Calculated properties

Calculations on Sc3Ir6Al2Ga19 [P1] (far pair) with r2SCAN yield a density of electronic states g(E) within roughly 0.4 eV on either side of the Fermi level of 0.398 states/eV per atom.

With HSE06+D3(BJ), we obtain for Hf2VS4Se2 [C2/m] (remark: doubtful: it includes the strain energy of another functional's geometry) a heat of formation of -1.48 eV/atom.

With HSE06, we obtain for the (010) surface of SnGe3Se3Te [Cm] (4.1 Å film) a conduction band minimum below the vacuum level of 3.72 eV.

Calculations on the (100) facet of AsCuSe2 [Pna2_1] (3.8 Å film) with PBEsol yield a calculated direct gap Eg,dir of 0.742 eV.

With HSEsol, we obtain for a (110) slab of GaN (about 8 Å thick, with Sc for the outermost Ga) a calculated Eg of 1.53 eV.

Calculations on a two-dimensional (2D) nanosheet of MnTe2 [P-3m1] (1 layer) with rVV10 yield a mean distance to the closest neighbouring atom of 2.697 Å, a thickness between the outermost atoms of 3.186 Å and a lattice constant a of 3.770 Å.

Calculations on the (100) facet of Au2BaInSn [I-4m2] (6.9 Å film) with HSEsol yield a WF of 3.63 eV.

Calculations on the point defect V_Sr× in FeO6RuSr2 [C2/m] (40-atom cell) with PBEsol (remark: doubtful: the moment doesn't fit the electron count, so bands are partly filled on this k-mesh) yield a density of electronic states g(E) within roughly 0.4 eV on either side of the Fermi level of 0.456 states/eV per atom, a spin polarization near EF of 30.86 %, a net μ_spin per cell of 16.68 μB and a largest single-site spin moment (m_max) of 3.223 μB.